{"formula": "NbS₅Se₃W₃", "sg": "P3m1", "case": "neutral W vacancy defect (site 3 of 3), 36-atom host supercell", "xc": "GFN1-xTB (tight binding)", "electronic density of states near the Fermi level (within about 0.4 eV) [states/eV per atom]": 0.473}
{"formula": "ordered LaIn₀.₅Ga₀.₅", "sg": "P4/mmm", "case": "(110) facet, t_film = 10.7 Å", "xc": "MS-PBEl", "electronic density of states near the Fermi level (within about 0.2 eV) [states/eV per atom]": 0.873}